DFT results

compound	space group	system	theory	remark	result
TlH₂PO₃	Pna2₁	valence-band holes	HSE06 + SOC	-	max. power factor/τ (T = 300 K) 9.4 ×10¹⁰ W/(m K² s); max. power factor/τ (T = 600 K) 19 ×10¹⁰ W/(m K² s); max. power factor/τ (T = 900 K) 23 ×10¹⁰ W/(m K² s)
LiTaO₃	P-1	valence-band holes	r2SCAN + SOC	-	max. power factor/τ (T = 300 K) 23 ×10¹⁰ W/(m K² s); max. power factor/τ (T = 600 K) 37 ×10¹⁰ W/(m K² s); max. power factor/τ (T = 900 K) 43 ×10¹⁰ W/(m K² s)
KYSiS₄	P2₁	electrons in the conduction band	HSE06 + SOC	-	max. power factor/τ (T = 300 K) 6.9 ×10¹⁰ W/(m K² s); max. power factor/τ (T = 600 K) 12 ×10¹⁰ W/(m K² s); max. power factor/τ (T = 900 K) 15 ×10¹⁰ W/(m K² s)
Ca₄PNSe	Cmcm	electrons in the conduction band	HSE06 + SOC	-	max. power factor/τ (T = 300 K) 3.0 ×10¹⁰ W/(m K² s); max. power factor/τ (T = 600 K) 8.2 ×10¹⁰ W/(m K² s); max. power factor/τ (T = 900 K) 17 ×10¹⁰ W/(m K² s)
KLiSi₂O₅	P2₁	valence-band holes	r2SCAN + SOC	The holes are so heavy that they may hop rather than move in bands, which the calculation assumes	max. power factor/τ (T = 300 K) 7.4 ×10¹⁰ W/(m K² s); max. power factor/τ (T = 600 K) 7.2 ×10¹⁰ W/(m K² s); max. power factor/τ (T = 900 K) 6.9 ×10¹⁰ W/(m K² s)
Sr₄Zr₃O₁₀	I4/mmm	electrons in the conduction band	r2SCAN + SOC	-	max. power factor/τ (T = 300 K) 6.2 ×10¹⁰ W/(m K² s); max. power factor/τ (T = 600 K) 15 ×10¹⁰ W/(m K² s); max. power factor/τ (T = 900 K) 29 ×10¹⁰ W/(m K² s)
MgHg3Se4	P-43m	holes	r2SCAN + SOC	The undoped crystal's own electrons and holes change the coefficient by 10 μV/K or more up to 10¹⁸ per cm³ at 300 K, up to 10¹⁹ at 600 K and up to 10²⁰ at 900 K, and the second set's often at heavier doping and lower temperature too. Those values, of which some even have their sign reversed, hang on the gap, and on giving electrons and holes the same relaxation time. r2SCAN usually makes a gap too narrow. HSE06 gives these bands a gap of 0.65 eV	max. power factor/τ (T = 300 K) 9.1 ×10¹⁰ W/(m K² s); max. power factor/τ (T = 600 K) 33 ×10¹⁰ W/(m K² s); max. power factor/τ (T = 900 K) 60 ×10¹⁰ W/(m K² s)
AcBr₃	P6₃/m	electrons in the conduction band	HSE06 + SOC	-	max. power factor/τ (T = 300 K) 3.4 ×10¹⁰ W/(m K² s); max. power factor/τ (T = 600 K) 8.6 ×10¹⁰ W/(m K² s); max. power factor/τ (T = 900 K) 14 ×10¹⁰ W/(m K² s)
Y₃BiO₇	Cmcm	valence-band holes	HSE06 + SOC	-	max. power factor/τ (T = 300 K) 7.2 ×10¹⁰ W/(m K² s); max. power factor/τ (T = 600 K) 16 ×10¹⁰ W/(m K² s); max. power factor/τ (T = 900 K) 20 ×10¹⁰ W/(m K² s)
ordered GeTe₀.₂₅Se₀.₇₅	Pmn2₁	valence-band holes	r2SCAN + SOC	The undoped crystal's own electrons and holes change the coefficient by 10 μV/K or more up to 10¹⁸ per cm³ at 600 K and up to 10¹⁹ at 900 K, and the second set's often at heavier doping and lower temperature too. Those values hang on the gap, and on giving electrons and holes the same relaxation time. r2SCAN usually makes a gap too narrow. HSE06 gives these bands a gap of 0.81 eV	maximum PF/τ at room temperature with a Seebeck coefficient of at least 100 μV/K in magnitude 22 ×10¹⁰ W/(m K² s)
SiSe₂	I4/mcm	electrons in the conduction band	HSE06 + SOC	-	max. power factor/τ (T = 300 K) 15 ×10¹⁰ W/(m K² s); max. power factor/τ (T = 600 K) 39 ×10¹⁰ W/(m K² s); max. power factor/τ (T = 900 K) 61 ×10¹⁰ W/(m K² s)
Cu₂MgSiSe₂S₂	C2	valence-band holes	r2SCAN + SOC	-	max. power factor/τ (T = 300 K) 20 ×10¹⁰ W/(m K² s); max. power factor/τ (T = 600 K) 50 ×10¹⁰ W/(m K² s); max. power factor/τ (T = 900 K) 67 ×10¹⁰ W/(m K² s)